DFT results

| formula | system | theory | remark | result |
|---|---|---|---|---|
| amorphous Ga-Zn-O with Ga:Zn = 1:1 | O atom (bonded to 2 Ga and 1 Zn at 1.85 to 2.03 Å), undefected host, quenched structure no. 1 | r2SCAN with semicore states | such values missed their lab check; a learned potential made the glass | oxygen-17 quadrupolar coupling C_Q 6.67 MHz |
| low-density a-InGaZnO4 model with ρ = 5.53 g·cm⁻³ | O atom (bonded to 3 In and 1 Zn; 3.69 Å from the defect) at interstitial H (charge -1; as a hydroxyl; nearest metals In at 2.6 Å, In at 2.7 Å, In at 2.9 Å, Ga at 3.1 Å and In at 3.3 Å) | r²SCAN | such values missed their lab check; a learned potential made the glass; metals trap two of the electrons, and in HSE06 such forms are almost never as stable as charge +1 | oxygen-17 quadrupolar coupling C_Q 2.04 MHz; quadrupolar asymmetry 0.61 |
| a-In–Ga–Zn–O with cation ratio In:Ga:Zn = 1:1:2 | O atom (bonded to 2 In and 2 Zn; 3.17 Å from the defect) at an O vacancy (charge 0; the missing O was bonded to 2 In and 2 Zn; nearest metals Zn at 1.7 Å, In at 1.7 Å, In at 2.3 Å, Zn at 3.0 Å and Ga at 3.5 Å) | HSE06 on r2SCAN geometries | such values missed their lab check; a learned potential made the glass; the structure isn't a minimum in HSE06 | oxygen-17 quadrupolar coupling C_Q -2.39 MHz |
| In2O3 with an amorphous structure | O atom (bonded to 4 In; 2.83 Å from the defect) (the higher in coupling of 2 such) at an O vacancy holding one H (charge +1; as H on metal; the missing O was bonded to 4 In; nearest metals In at 1.9 Å, In at 2.2 Å, In at 2.3 Å, In at 2.5 Å and In at 3.7 Å) | LAK on r2SCAN geometries | such values missed their lab check; a learned potential made the glass; the sign means little, as η is near 1 | oxygen-17 quadrupolar coupling C_Q 2.66 MHz |
| a-In–Ga–Zn–O with cation ratio In:Ga:Zn = 5:1:6 | O atom (bonded to 2 In and 2 Zn; 3.16 Å from the defect) at an O vacancy holding one H (charge +1; as H on metal; the missing O was bonded to 1 In and 3 Zn; nearest metals Zn at 1.8 Å, In at 2.1 Å, Zn at 2.4 Å, Zn at 2.4 Å and In at 3.6 Å) | r²SCAN | such values missed their lab check; a learned potential made the glass | oxygen-17 quadrupolar coupling C_Q 2.11 MHz; quadrupolar asymmetry 0.28 |
| a-In–Ga–Zn–O with cation ratio In:Ga:Zn = 3:1:2 | O atom (bonded to 3 In; 2.80 Å from the defect) at an O vacancy (charge 0; the missing O was bonded to 1 In, 1 Ga and 2 Zn; nearest metals Ga at 1.8 Å, Zn at 1.9 Å, Zn at 2.4 Å, In at 2.5 Å and In at 3.4 Å) | HSE06 on r2SCAN geometries | such values missed their lab check; a learned potential made the glass | oxygen-17 quadrupolar coupling C_Q -5.24 MHz |
| amorphous In-Ga-Zn oxide (In:Ga:Zn = 2:1:1) | O atom (bonded to 1 In and 2 Ga; 3.89 Å from the defect) at an O vacancy (charge +2; the missing O was bonded to 2 Ga and 1 Zn; nearest metals Zn at 2.0 Å, Ga at 2.2 Å, Ga at 2.3 Å, Ga at 2.5 Å and Ga at 3.3 Å) | LAK on r2SCAN geometries | such values missed their lab check; a learned potential made the glass; the sign means little, as η is near 1 | oxygen-17 quadrupolar coupling C_Q 4.56 MHz |
| amorphous In-Ga-Zn oxide (In:Ga:Zn = 1:3:6) | O atom (of a hydroxyl; neighbours Zn at 2.04 Å (which has 5 O), Zn at 2.09 Å (4 O), In at 2.15 Å (6 O); H at 1.028 Å; 1.03 Å from the defect) at interstitial H (charge +1; as a hydroxyl; nearest metals Zn at 2.5 Å, Zn at 2.7 Å, In at 2.7 Å, Zn at 2.7 Å and Ga at 2.8 Å) | HSE06 on r2SCAN geometries | such values missed their lab check; a learned potential made the glass; includes a lasting rearrangement of the glass; the sign means little, as η is near 1 | oxygen-17 quadrupolar coupling C_Q 3.96 MHz; quadrupolar asymmetry 0.75 |
| a-In–Ga–Zn–O with cation ratio In:Ga:Zn = 1:1:4 | O atom (bonded to 3 Zn; to 1 In and 3 Zn without the defect; 1.59 Å from the defect) at interstitial H (charge -1; as a hydroxyl; nearest metals In at 2.5 Å, Zn at 2.7 Å, Zn at 2.7 Å, Zn at 2.7 Å and Zn at 2.7 Å) | r²SCAN | such values missed their lab check; a learned potential made the glass; metals trap two of the electrons, and in HSE06 such forms are almost never as stable as charge +1; includes a lasting rearrangement of the glass | oxygen-17 quadrupolar coupling C_Q 2.84 MHz; quadrupolar asymmetry 0.51 |
| amorphous In-Ga-Zn oxide (In:Ga:Zn = 1:4:1) | O atom (bonded to 2 In and 1 Ga; 3.88 Å from the defect) at interstitial H (charge -1; as a hydroxyl; nearest metals Ga at 2.4 Å, Ga at 2.4 Å, Ga at 2.5 Å, In at 2.7 Å and In at 2.9 Å) | r²SCAN | such values missed their lab check; a learned potential made the glass; metals trap two of the electrons, and in HSE06 such forms are almost never as stable as charge +1; includes a lasting rearrangement of the glass; the sign means little, as η is near 1 | oxygen-17 quadrupolar coupling C_Q -5.24 MHz; quadrupolar asymmetry 0.90 |
| a-In–Ga–Zn–O with cation ratio In:Ga:Zn = 1:3:2 | O atom (bonded to 1 Ga and 2 Zn at 1.80 to 1.94 Å) (the higher in coupling of 2 such), undefected host, quenched structure no. 4 | HSE06 on r2SCAN geometries | such values missed their lab check; a learned potential made the glass | oxygen-17 quadrupolar coupling C_Q 5.66 MHz |
| amorphous Ga-Zn oxide (Ga:Zn = 5:1) | O atom (bonded to 3 Ga and 1 Zn; 2.75 Å from the defect) at an O vacancy (charge +2; the missing O was bonded to 2 Ga and 2 Zn; nearest metals Ga at 2.2 Å, Ga at 2.4 Å, Zn at 2.5 Å, Zn at 2.7 Å and Ga at 3.0 Å) | HSE06 on r2SCAN geometries | such values missed their lab check; a learned potential made the glass; includes a lasting rearrangement of the glass; the sign means little, as η is near 1 | oxygen-17 quadrupolar coupling C_Q -1.38 MHz |
| amorphous In-Zn-O with In:Zn = 1:3 | O atom (bonded to 1 In and 3 Zn; 3.59 Å from the defect) at interstitial H (charge -1; as a hydroxyl; nearest metals Zn at 2.4 Å, Zn at 2.4 Å, In at 2.5 Å, In at 2.6 Å and Zn at 3.4 Å) | HSE06 on r2SCAN geometries | such values missed their lab check; a learned potential made the glass; it may ionize in a larger cell; metals trap two of the electrons, and in HSE06 such forms are almost never as stable as charge +1 | oxygen-17 quadrupolar coupling C_Q -3.05 MHz |
| amorphous In-Zn-O with In:Zn = 1:5 | O atom (bonded to 2 In and 2 Zn at 1.92 to 2.20 Å), undefected host, quenched structure no. 1 | r2SCAN with semicore states | such values missed their lab check; a learned potential made the glass | oxygen-17 quadrupolar coupling C_Q -2.82 MHz |
| a-In–Ga–Zn–O with cation ratio In:Ga:Zn = 1:2:1 | O atom (bonded to 1 In and 3 Zn; 2.95 Å from the defect) at interstitial H (charge -1; as a hydroxyl; nearest metals Zn at 2.3 Å, Zn at 2.4 Å, Ga at 2.5 Å, In at 2.7 Å and In at 3.0 Å) | HSE06 on r2SCAN geometries | such values missed their lab check; a learned potential made the glass; metals trap two of the electrons, and in HSE06 such forms are almost never as stable as charge +1 | oxygen-17 quadrupolar coupling C_Q -1.51 MHz |
| a-In–Ga–Zn–O with cation ratio In:Ga:Zn = 10:1:1 | O atom (bonded to 2 In and 1 Zn; 1.75 Å from the defect) at interstitial H (charge +1; as a hydroxyl; nearest metals Zn at 2.2 Å, In at 2.5 Å, In at 2.6 Å, In at 2.7 Å and In at 2.9 Å) | r²SCAN | such values missed their lab check; a learned potential made the glass | oxygen-17 quadrupolar coupling C_Q 4.87 MHz; quadrupolar asymmetry 0.49 |